Computed values

- LiCuAg3Zn4 (Imm2), +1.5% biaxial strain in the (010) plane: PET-OMat-S (machine-learned potential) energy difference ΔE with respect to the unstrained lattice 2.685 meV/atom, direction-averaged in-plane stress σ_ip (positive for tension) 1.856 GPa
- CrRh2 (I4/mmm): MACE-MPA-0 (machine-learned potential) (remark: without LO-TO splitting) highest optical phonon frequency at Γ 243 cm^-1
- Li2ThBi2 (P-3m1): GGA-PBEsol direction-averaged hole mass m_h (harmonic mean) 0.270 mₑ, polycrystalline shear modulus in the Voigt-Reuss-Hill approximation 21.80 GPa, modulus of elasticity (Hill average) 55.21 GPa, single-crystal elastic constant C11 75.95 GPa, single-crystal elastic constant C12 21.17 GPa
- HfTaSnTe6 (P3m1): OFR2 calculated bandgap 0.0 eV
- PtCu3Al3 (R3m): PET-MAD-S 1.6 (machine-learned potential) ΔE_f -0.2 eV per atom
- Zn6SSe2Te3 (Pmm2): Stillinger-Weber (force field) lowest zone-center optical phonon frequency (negative if imaginary) 53.08 cm^-1
- Mo2Ge3 (C2/m): N12 density of states within about 0.2 eV of the Fermi energy 0.488 states/eV per atom
- ScGaO3 (P63/mmc), on the lattice of ScInO3: GGA-PBEsol average nearest-neighbor distance ⟨d_NN⟩ 2.108 Å, Ga-site bond length averaged over the 6 nearest neighbours 2.194 Å